Simulation summary

[DFT (PBEsol)] InSbTeSe₂, two-dimensional crystal: energy of mixing from InSbTe3 and InSbSe3 as such sheets = 22.87 meV/atom
[DFT (PBE)] In2Sb2TeSe5, sheet: energy of mixing from InSbTe3 and InSbSe3 as such sheets = 23.36 meV/atom